Calculated properties

## LiFe6Ga6 [Immm], (001) surface
r2SCAN results
surface energy γ: 1.6 J m-2

## WMoSi4 [P4/mmm], (101) surface
r2SCAN results
surface energy γ: 2.3 J m-2